bare W(110), surface W atom (bonded to 10 W, and to C of the adsorbate; level with the adsorbate-free surface's top heavy atom; one of 2 alike) beside the adsorbed product of the step CoCp2 → Co(C5H5)* + C5H5*, coverage 0.88 per nm² by PBEsol ΔSCF on r²SCAN+rVV10 geometries (remark: its lab check passed, but had no case like this; the product may have lower forms) -> W 4f7/2 core-level binding energy relative to E_F (calibrated against one experimental peak) 31.11 eV, W 4f7/2 binding energy shift relative to the substrate peak -0.28 eV